r2SCAN with HSE06 band edges predicts that a Mg vacancy defect (Vac_Mg) in tetragonal InMg2AgS4 (I-42m) (remark: further charges may be stable) has an emission width at 300 K (electron capture at charge -1) of 0.33 eV.
r2SCAN with HSE06 band edges gives S vacancy in monoclinic Ga2S3 (Cc) (site 4a at 0.2 0.09 0.63, in the growth that favours it most) a formation energy with Fermi level in mid gap of 0.72 eV.
r²SCAN predicts that Al on Hf's site next to Si on Hf's site in HfZrO4 (Pc) (an ordered alloy) (remark: some electrons of Al_Hf–Si_Hf(-3) may be the host's own; some electrons of Si_Hf(-2) may be the host's own) has a binding energy (positive if they attract) (Al_Hf(-1) + Si_Hf(-2) → Al_Hf–Si_Hf(-3)) of 0.50 eV.
r²SCAN predicts that hexagonal Al3IrNiCoZr3 (11-21) (P-6) (CoIr termination above 2 Zr) has a work function of 4.2 eV.